Simulation summary

Hg2Cd3Se4Te in Imm2, -1% biaxial strain in the (100) plane
functional: r2SCAN meta-GGA
unit-cell edge length a: 4.471 angstrom
lattice parameter b: 4.384 angstrom
c-axis length: 30.69 angstrom
density ρ: 6.524 g/cm³
mean nearest-neighbour distance: 2.677 angstrom
minimum first-shell coordination distance d_min of Cd: 2.652 angstrom

AgCu7 in Fm-3m
functional: PET-OMAD-S (machine-learned potential)
longitudinal wave speed cL in a polycrystal: 4.738 km/s
transverse sound velocity vt of the polycrystalline aggregate: 2.276 km/s
elastic Debye temperature θD: 332.2 K

TaVCo3Cu in R3m
functional: DFT (PBEsol)
remark: without LO-TO splitting
top zone-centre optical mode: 429 1/cm

Ba4SnF10 in I4/m
functional: HSE06 hybrid DFT
average electron effective mass: 1.15 m_0

La4O4S3Se in Cm
functional: r2SCAN meta-GGA
remark: doubtful
directional harmonic mean hole mass ⟨1/mh*⟩⁻¹: 0.843 m_0

Pt2S2Se4Zr in Cm
functional: DFT-LDA
average volume per atom: 20.4 Å³/atom

Zr2VCo2Cu in C2/m
functional: r2SCAN meta-GGA
average volume per atom: 14.5 Å³/atom

C14H9I in Pnma
functional: r2SCAN+D3(BJ)
lowest optical phonon frequency at Γ (imaginary shown as negative): 19.56 1/cm

AgTi3 in Pm-3m
functional: BLYP
lowest optical phonon frequency at Γ (imaginary shown as negative): 130.9 1/cm

LiNbO3-type O3SnZn in R3c, (11-20)-plane biaxial strain: -0.75%
functional: r2SCAN meta-GGA
calculated smallest direct gap: 2.009 eV
experimental value: unstrained O3SnZn (R3c): band gap = 3.4 eV

Hf4S9SeSn in P3m1
functional: HSE06+D3
average electron effective mass: 0.54 m_0

Zn3Se2Te in I-4m2, +3% uniaxial strain along [100]
functional: WC
median of the optical transition energies: 4.636 eV

BiNa2S6Ta in R-3
functional: sX-LDA
calculated band-gap energy: 0.00 eV

GeSbTe3 in P21/m
functional: HSE06 hybrid DFT
remark: doubtful
density of states within about 0.2 eV of the Fermi energy: 0.410 states/eV per atom

As4BGaIn2 in I-42m
functional: PET-OMAD-S (machine-learned potential)
ΔHf: -0.06 eV/atom

LiO2 in P42/mnm
functional: HSE06 hybrid DFT
density of states within about 0.2 eV of the Fermi energy: 0.549 states/eV per atom
total energy with respect to the Pnnm structure: 228.9 meV/atom